DFT results

Within r²SCAN, I substituting for Se (site 3 of 3) in Ba2UCu2Se5 (C2/m) (1 in 15) is found to have a total spin magnetic moment of the cell of 7 μ_B and a largest single-site spin moment (m_max) of 2.391 μ_B.
Pt at the Cd position in cadmium indate (CdIn2O4) (I41/amd) (1/4 substitution) was studied in r²SCAN (remark: doubtful: the run may have ended in a false, metastable or unconverged electronic or spin state), where its total spin magnetic moment of the cell equals 2.074 μ_B and its largest single-site spin moment (m_max) equals 1.252 μ_B.
Within PBEsol+U, La at the Mo position in rocksaline MgMoN2 (1/8 substitution) (remark: doubtful) is found to have a total spin magnetic moment of the cell of 2.92 μ_B.
Within r²SCAN, Lu at the Ba position in Ba2LaRuO6 (P-1) (25% Lu doping) (remark: not the ground state) is found to have a total spin magnetic moment of the cell of 5 μ_B.
A neutral vacant Rb site (8-fold site) in Rb4MnBr6 (R-3c) (simulation box of 44 atoms) was studied in TASK, where its total spin magnetic moment of the cell equals 18.99 μ_B and its largest single-site spin moment (m_max) equals 4.581 μ_B.
Within r²SCAN, Cr at the Ti position (15-fold site) in pentatitanium trisilicide (Ti5Si3) (P63/mcm) (1/20 substitution) (remark: doubtful) is found to have a total spin magnetic moment of the cell of 2.814 μ_B.
Ru substituting for Cu in CuPN2 (I-42d) (25% Ru) was studied in r²SCAN, where its total spin magnetic moment of the cell equals 1 μ_B and its largest single-site spin moment (m_max) equals 0.654 μ_B.
S substituting for O (site 1 of 3) in FeSeO3F (P21/c) (1 in 24) was studied in GGA-PBEsol (remark: not the ground state; doubtful: the cell isn't fully relaxed), where its total spin magnetic moment of the cell equals 40 μ_B and its largest single-site spin moment (m_max) equals 3.896 μ_B.
Within optPBE-vdW, Gd at the Bi position in bismuth oxyselenide (Bi2O2Se) (I4/mmm) (1/10 substitution) is found to have a total spin magnetic moment of the cell of 7 μ_B and a largest single-site spin moment (m_max) of 6.760 μ_B.
Within GGA-PBEsol, a neutral vacant As site in filled skutterudite PrFe4As12 (simulation box of 34 atoms) (remark: doubtful) is found to have a total spin magnetic moment of the cell of 3.889 μ_B and a largest single-site spin moment (m_max) of 1.985 μ_B.
Within r2SCAN+D3(BJ)-ATM, Cd at the Y position in scheelite-type yttrium orthovanadate (1/4 substitution) is found to have a total spin magnetic moment of the cell of 1 μ_B and a largest single-site spin moment (m_max) of 0.128 μ_B.
Within r²SCAN, Ge at the Sb position (8-fold site) in Cs6AlSb3 (P21/m) (1/12 substitution) is found to have a total spin magnetic moment of the cell of 1 μ_B and a largest single-site spin moment (m_max) of 0.269 μ_B.
A neutral vacant Mg site in MgZnO2 (I-42d) (32-atom simulation cell, +0.75% equibiaxial strain parallel to (001)) was studied in SCAN+rVV10, where its total spin magnetic moment of the cell equals 2 μ_B and its largest single-site spin moment (m_max) equals 0.391 μ_B.
Within DFT-LDA, Cu substituting for Co (14-fold site) in Co6Al5Ge (Cmmm) (16.7% Cu) (remark: doubtful: the result may owe much to the strain of another method's geometry) is found to have a total spin magnetic moment of the cell of 1.05 μ_B and a largest single-site spin moment (m_max) of 0.315 μ_B.
Bi at the Ca position in CaMnF6 (P312) (1/6 substitution) was studied in r2SCAN+rVV10, where its total spin magnetic moment of the cell equals 19 μ_B and its largest single-site spin moment (m_max) equals 2.721 μ_B.
Br at the I position in a sheet of Ca2MnI6 (1/24 substitution) was studied in r²SCAN, where its total spin magnetic moment of the cell equals 20 μ_B and its largest single-site spin moment (m_max) equals 4.665 μ_B.
A neutral vacant Mn site in manganese ditelluride (MnTe2) (Cmcm) (simulation box of 24 atoms) was studied in HSE, where its total spin magnetic moment of the cell equals 3.676 μ_B and its largest single-site spin moment (m_max) equals 4.107 μ_B.
Ca substituting for In in delafossite AgInO2 (R-3m) (1 in 7) was studied in TM (remark: doubtful), where its total spin magnetic moment of the cell equals 0.000 μ_B and its largest single-site spin moment (m_max) equals 0.000 μ_B.
Within GGA-PBEsol, Pb at the Mn position in CsMnTe2 (P-1) (1/8 substitution) (remark: doubtful: the moment doesn't fit the electron count, so bands are partly filled on this k-mesh) is found to have a total spin magnetic moment of the cell of 4.333 μ_B and a largest single-site spin moment (m_max) of 3.649 μ_B.
A neutral H interstitial in HfTiGe2O8 (Imm2) (24-atom cell) was studied in r²SCAN (remark: doubtful), where its total spin magnetic moment of the cell equals 1 μ_B and its largest single-site spin moment (m_max) equals 0.446 μ_B.
Within r2SCAN+rVV10, Fe at the Co position in LaCoN3 (C2/m) (25% Fe doping) is found to have a total spin magnetic moment of the cell of 1 μ_B and a largest single-site spin moment (m_max) of 1.624 μ_B.
Ag at the Ge position in orthorhombic perovskite zinc metagermanate (1/8 substitution) was studied in DFT-LDA, where its total spin magnetic moment of the cell equals 1 μ_B and its largest single-site spin moment (m_max) equals 0.286 μ_B.
N at the O position in SrRuOsO6 (P312) (16.7% N doping) was studied in DFT-LDA (remark: doubtful: the moment doesn't fit the electron count, so bands are partly filled on this k-mesh), where its total spin magnetic moment of the cell equals 0.802 μ_B and its largest single-site spin moment (m_max) equals 0.609 μ_B.
Within r²SCAN, Sn at the Ta position in trirutile-type nickel tantalate (1/8 substitution) is found to have a total spin magnetic moment of the cell of 7 μ_B and a largest single-site spin moment (m_max) of 1.685 μ_B.